First-principles data

amorphous InGaZnO4, reaction In-O + NH3 → In-NH2 + H-O of one molecule with one In-O bond, at one 2.12 Å bond picked for a low transition state, with the attacked In bonded to 6 O, and the leaving O to 1 Zn and 2 In at angles of 116° and 138° to the bond, with the molecule beside it, before it reacts | r2SCAN+rVV10 (remark: a learned potential made the glass; other bonds change too) | r(In_attacked–O_leaving): 2.20 Å | r(In_attacked–N_molecule): 2.98 Å | N(molecule)–H(transferred) distance: 1.02 Å | d(O_leaving–H_transferred): 2.39 Å
amorphous-phase In2O3, reaction In-O + H2S → In-SH + H-O of one molecule with one In-O bond, at one 2.1 Å bond picked as typical, with the attacked In bonded to 5 O, and the leaving O to 4 In at angles of 99°, 106° and 126° to the bond, in the product | r2SCAN+rVV10 (remark: a learned potential made the glass; other bonds change too) | r(In_attacked–O_leaving): 2.99 Å | r(In_attacked–S_molecule): 2.62 Å | S(molecule)–H(transferred) distance: 1.98 Å | d(O_leaving–H_transferred): 0.97 Å